DFT results

* Pd3AuSb8 [R-3], Bi substituting for Sb (next to 1 Au, 2 Pd and 1 Sb), 1 in 16: LDA (remark: doubtful: it includes the strain energy of another functional's geometry) substitution energy 0.29 eV
* Sn3Ge3Si2 [Pm], In substituting for Sn (next to 1 Ge, 1 Si and 2 Sn), 1 in 12: LDA (remark: doubtful: it includes the strain energy of another functional's geometry) substitution energy 0.11 eV
* Ta3B4 [Immm], V substituting for Ta (12-fold site), 1 in 15: TM (remark: doubtful: it includes the strain energy of another functional's geometry) substitution energy 0.28 eV
* pyrochlore-type La2Zr2O7, sulfur dopant on an oxygen site (SO) (next to 4 La), 1 out of 28: r²SCAN substitution energy 5.56 eV
* Ti4Rh5Cu [P4/mmm], Co substituting for Cu, 1 in 4: GGA-PBEsol substitution energy 0.87 eV
* AuCu4Sn intermetallic [F-43m], gallium dopant on a tin site (GaSn), 1 out of 4: HSE (remark: doubtful) substitution energy 0.05 eV
* ScZrPd4Ga2 intermetallic [P-6m2], platinum dopant on a palladium site (PtPd) (next to 3 Ga, 4 Pd, 3 Sc and 1 Zr), 1 out of 16: r²SCAN substitution energy -0.61 eV
* Li2BaSiSSe3 [Cm], antimony dopant on a selenium site (SbSe) (site 1 of 2), 1 out of 12: SOGGA substitution energy 2.91 eV
* zirconium titanium tin telluride (Zr2TiSnTe8) [P2/m], iodine dopant on a tellurium site (ITe) (next to 1 Sn, 1 Ti and 1 Zr), 1 out of 16: r2SCAN+SOC (remark: doubtful: it includes the strain energy of another functional's geometry) substitution energy -0.71 eV
* AgAl7 intermetallic [Fm-3m], lithium dopant on a silver site (LiAg), 1 out of 4: r2SCAN+SOC substitution energy -0.37 eV
* TlCr5Se8 [P-1], Ti substituting for Cr (site 1 of 3), 1 in 10: MACE-MPA-0 (machine-learned potential) substitution energy -1.66 eV
* TiV5 intermetallic [C2/m], hafnium dopant on a titanium site (Hf(Ti)), 1 out of 4: HSE substitution energy 0.25 eV
* titanium chromium nitride (Ti3CrN4) [Pmmm], tungsten dopant on a titanium site (WTi) (site 2 of 2), 1 out of 12: HSE substitution energy 3.80 eV
* gamma′-Pt3Al, germanium dopant on an aluminum site (GeAl), 1 out of 8: HSE substitution energy 1.67 eV
* ordered In0.75Ga0.25As [P-4m2], tin dopant on an indium site (SnIn) (site 3 of 3), 1 out of 12: GGA-PBEsol (remark: doubtful) substitution energy 0.67 eV
* D019 YAl3, gallium dopant on an aluminum site (GaAl), 1 out of 18: SevenNet-l3i5 (machine-learned potential) substitution energy -0.36 eV